At the r²SCAN level, SrCa2Al2 (space group C2/m, #12) shows an Al 3p orbital occupancy per atom of 3.1 and a centroid of the occupied Al 3p PDOS (EF = 0) of -1.59 eV.